Relaxed structures from a DFT study of these cases:
- N on O's site with added H near the interface of amorphous HfO2 on amorphous In2O3
- N on O's site near the interface of amorphous HfO2 on amorphous In2O3

They can include metastable forms and reference structures, such as a clean host or a free molecule. Learned potentials proposed many of the starting structures, and made any amorphous part.

A periodic cell (Hf40In52O158), relaxed in r2SCAN:
250
Lattice="11 0 0 0 11 0 0 0 26.2338" pbc="T T T"
Hf 7.739 8.173 0.231
O 5.828 9.48 0.219
Hf 5.608 5.453 0.28
O 9.49 7.108 0.276
O 10.846 4.645 0.533
In 1.871 5.654 0.45
O 3.911 6.431 0.463
In 9.806 0.285 0.576
O 1.077 0.796 0.581
O 7.697 0.942 0.69
O 2.667 3.671 0.962
O 2.65 9.559 1.151
In 4.328 8.292 1.328
In 5.752 0.32 1.427
In 0.778 2.885 1.538
O 3.783 1.25 1.599
O 6.529 7.166 1.579
O 8.658 9.467 1.593
O 9.939 1.949 1.885
In 10.811 8.598 1.933
In 7.942 2.824 1.973
O 5.596 4.57 2.037
O 1.139 6.958 2.113
In 10.206 5.657 2.392
In 2.163 0.132 2.491
O 6.101 2.013 2.637
In 4.201 3.056 2.739
O 0.855 4.549 3.011
O 8.398 4.703 2.951
O 5.73 10.106 3.248
O 0.3 10.189 3.24
In 6.616 5.921 3.286
O 4.151 7.452 3.25
O 1.377 1.878 3.398
O 9.65 7.509 3.391
In 7.65 9.143 3.408
In 2.306 6.375 3.818
O 8.31 1.982 3.941
In 10.295 1.3 3.997
O 3.433 4.481 4.185
O 2.867 10.536 4.481
In 6.456 0.988 4.58
O 7.096 7.507 4.558
O 4.43 2.047 4.698
In 4.335 8.985 4.688
In 1.49 3.561 4.775
O 8.037 10.475 4.928
O 6.442 4.966 5.142
O 10.478 3.116 5.245
In 8.383 3.695 5.175
O 2.37 7.98 5.324
In 1.049 9.663 5.299
In 9.24 7.376 5.458
O 1.347 5.562 5.675
O 10.705 0.305 5.78
In 4.83 3.821 5.781
O 9.099 5.446 5.983
In 3.354 0.849 6.111
O 6.881 2.499 6.147
O 5.308 10.95 6.266
In 6.313 6.638 6.503
O 4.817 8.143 6.548
O 10.571 8.69 6.483
O 2.022 2.479 6.579
In 9.003 10.216 6.732
In 10.789 4.84 7.024
O 7.895 8.051 7.044
In 2.714 6.667 7.062
O 4.57 5.476 7.223
O 2 10.79 7.445
In 0.305 1.432 7.484
In 6.18 1.398 7.744
O 4.563 2.786 7.655
O 9.994 3.054 7.883
In 5.758 9.438 7.92
O 1.632 4.918 8.212
O 7.492 10.77 8.154
O 7.446 5.158 8.386
O 10.268 6.5 8.391
O 10.209 10.826 8.471
In 2.773 3.298 8.594
In 0.281 8.907 8.64
O 1.893 7.586 8.751
In 8.305 7.07 8.924
O 4.738 0.049 8.981
In 5.637 4.419 8.976
O 6.214 7.778 9.125
O 1.412 1.916 9.406
In 8.654 3.586 9.362
In 2.652 0.121 9.533
O 6.696 2.495 9.507
In 0.758 5.925 9.806
O 9.404 8.679 9.854
In 8.663 10.812 10.009
O 4.018 4.146 10.117
O 10.232 4.522 10.417
O 1.341 9.793 10.425
O 9.248 1.898 10.745
In 5.563 0.997 10.798
O 6.681 10.149 10.924
In 0.276 2.811 10.978
In 5.877 8.163 11.143
O 7.233 4.475 11.226
O 7.782 6.852 11.232
O 3.544 1.038 11.295
O 3.999 7.185 11.309
O 1.67 4.611 11.534
O 0.622 7.152 11.537
In 2.322 8.444 11.652
In 3.687 5.206 11.9
In 9.813 8.287 11.869
O 7.28 5.69 12.002
O 9.043 10.286 12.058
In 8.153 2.771 12.42
O 6.651 1.353 12.514
O 0.771 1.802 12.793
In 3.002 2.181 12.944
In 0.337 5.552 12.969
O 4.464 3.664 13.133
O 9.818 4.107 13.214
O 5.913 8.7 13.197
In 7.173 10.392 13.194
In 10.407 0.117 13.352
O 0.225 9.196 13.388
O 9.599 7.013 13.491
O 3.16 8.922 13.504
O 9.164 1.707 14.026
In 8.371 5.479 14.106
O 3.912 6.029 14.161
O 7.188 3.681 14.295
O 1.417 4.095 14.29
O 3.616 1.006 14.547
In 2.226 10.406 14.624
Hf 0.024 2.749 14.683
O 6.449 6.182 14.729
Hf 4.616 8.024 14.659
O 8.736 9.455 14.666
Hf 5.242 4.376 14.885
O 0.699 6.539 14.876
Hf 10.498 8.244 15.094
O 6.827 0.397 15.151
O 0.489 0.621 15.152
Hf 2.348 5.59 15.573
Hf 7.847 2.194 15.678
O 1.238 8.969 15.738
O 9.548 3.664 15.777
O 3.481 3.874 15.929
O 6.167 8.542 15.905
O 3.822 9.769 16.029
O 8.874 6.34 16.147
Hf 4.844 0.591 16.176
O 5.817 2.631 16.258
O 3.368 7.213 16.33
Hf 8.031 10.07 16.474
O 9.082 0.853 16.589
O 0.799 2.522 16.631
Hf 6.921 6.896 16.676
O 5.553 5.335 16.857
O 10.03 9.417 16.899
Hf 0.052 0.766 17.379
Hf 9.237 4.715 17.429
O 1.725 5.098 17.418
Hf 2.309 8.596 17.354
O 6.214 10.766 17.496
O 3.579 1.159 17.597
O 7.941 3.175 17.591
Hf 2.502 3.147 17.66
O 7.88 8.38 17.776
O 1.423 10.413 17.982
Hf 6.147 3.947 18.084
O 0.659 7.528 18.09
O 7.561 5.594 18.353
O 4.328 3.365 18.596
O 10.575 4.498 18.819
Hf 9.945 8.655 18.837
O 8.455 10.409 18.814
O 10.057 1.583 19.028
O 1.471 1.716 18.952
Hf 6.55 9.702 19.122
O 3.2 9.1 19.154
O 5.824 7.824 19.254
Hf 2.89 0.19 19.38
Hf 1.185 5.876 19.358
O 3.117 6.321 19.57
O 2.089 3.934 19.655
O 9.022 7.23 19.892
O 4.945 10.733 19.93
Hf 0.208 2.956 20.133
O 6.031 4.479 20.143
Hf 7.101 6.428 20.267
O 10.453 9.942 20.283
Hf 8.918 0.617 20.418
Hf 4 7.735 20.476
O 7.168 1.815 20.589
Hf 4.029 3.66 20.554
O 0.46 7.475 20.608
O 3.622 1.704 20.818
O 7.171 10.24 21.054
O 0.255 4.943 21.198
O 1.894 10.768 21.203
O 9.553 2.506 21.337
O 8.415 5.132 21.251
O 5.452 6.77 21.488
Hf 5.609 0.777 21.56
Hf 0.823 9.127 21.741
Hf 7.416 3.506 21.821
Hf 9.88 6.547 21.82
O 1.062 2.497 21.986
O 3.165 4.757 21.986
O 7.794 7.585 22.004
O 2.756 8.1 22.013
O 5.34 2.845 22.187
O 9.292 0.148 22.375
O 9.997 8.538 22.64
O 4.224 10.922 22.725
Hf 2.45 1.074 22.821
Hf 8.044 9.57 22.874
Hf 1.298 4.459 23.01
O 6.42 4.838 23.132
O 0.661 6.494 23.184
Hf 10.211 1.806 23.274
Hf 6.436 6.857 23.392
O 6.759 0.361 23.489
O 8.197 2.852 23.516
Hf 4.422 4.399 23.603
O 6.138 8.882 23.592
O 0.776 0.611 23.797
O 2.966 2.831 23.802
O 1.148 9.05 23.817
O 9.239 6.27 23.863
O 4.521 6.45 23.926
Hf 2.607 7.337 23.978
O 10.775 3.657 24.055
O 2.47 5.239 24.51
Hf 5.006 10.32 24.536
Hf 10.467 7.858 24.68
O 8.564 8.984 24.774
O 3.11 0.426 24.855
O 3.518 8.916 24.925
O 9.309 1.146 24.98
Hf 7.373 1.799 25.07
In 9.34 4.724 25.268
O 6.884 6.588 25.376
O 4.967 3.866 25.468
O 5.453 1.124 25.574
O 1.279 7.376 25.602
Hf 1.765 10.092 25.577
In 3.523 2.225 25.887
O 7.754 3.652 26.15
O 10.837 9.506 26.185
